orthorhombic ordered RuBr1.5I1.5 [Amm2, #38], (100) plane strained biaxially by -1.2% / PBE+D3(BJ) / unit-cell parameter a: 5.993 Å / b lattice parameter: 11.34 Å / unit-cell parameter c: 6.589 Å / mass per unit volume: 6.100 g/cm^3 / average nearest-neighbor distance: 2.578 Å / shortest Ru–neighbor distance in the first coordination shell: 2.538 Å